Calculated properties

crystal  symmetry  system  functional  remark  result
Mg3CdTe4  P-43m  Sb on Te's site, an ordered alloy  DD-RSH-CAM  this method missed its lab check  highest stable charge state 3 e; lowest charge state that is stable -1 e
ordered In₀.₂₅Al₀.₇₅P  P4̄3m  Nᵢ, an ordered alloy  hybrid DFT (HSE06)  a lower state may be missing; this method missed its lab check  highest stable charge state 1 e; lowest charge state that is stable -1 e
zinc-blende ZnS  F4̄3m  Ni_Zn  r2SCAN with HSE06 band edges  a further charge may be stable; this method missed its lab check  highest stable charge state 1 e; lowest charge state that is stable -1 e
Al7BN8  Cm  Mg on B's site, an ordered alloy  DD-RSH-CAM  a further charge may be stable; this method missed its lab check  highest stable charge state 1 e
wurtzite CdS  -  Ir_Cd  r2SCAN+rVV10 with HSE06 band edges  a charge may not be stable  highest stable charge state 3 e
ordered Ga₀.₁₂₅Al₀.₈₇₅N  Cm  Pd_Ga, an ordered alloy  r2SCAN with HSE06 band edges  -  highest stable charge state 2 e; lowest charge state that is stable -3 e
SnZn2O4  P4122  K atom occupying a Zn lattice site, on the 4c site with 4 O neighbours at a mean 1.99 Å  DD-RSH-CAM  a lower state may be missing; a further charge may be stable; this method missed its lab check  highest stable charge state 1 e; lowest charge state that is stable -1 e
MgZn3Se4  P-43m  Sn on Zn's site, an ordered alloy  DD-RSH-CAM  -  highest stable charge state 2 e; lowest charge state that is stable 0.00 e